Simulation summary

amorphous InGaZnO₄ generated with a cooling rate of 3 K/ps, nearest metal to an H on metal at interstitial H (charge -1) by LAK on r2SCAN geometries (remark: such values missed their lab check; a learned potential made the glass; some sites include a lasting rearrangement of the glass; most sites probably have a lower form) → site-averaged magnitude of the ⁶⁷Zn NMR quadrupolar coupling C_Q (16 such Zn sites) 20.4 MHz, unsigned ⁶⁷Zn QCC (C_Q), min. over 16 Zn sites 6.2 MHz, largest absolute ⁶⁷Zn quadrupole coupling constant C_Q among 16 sites occupied by Zn 36.5 MHz, standard deviation (1σ) of the magnitude of the ⁶⁷Zn quadrupolar coupling constant C_Q over 16 Zn sites 10.0 MHz, ⁶⁷Zn NQCC magnitude abs(C_Q), averaged over the 6 sites where it is bonded to 4 O and 1 H 20.7 MHz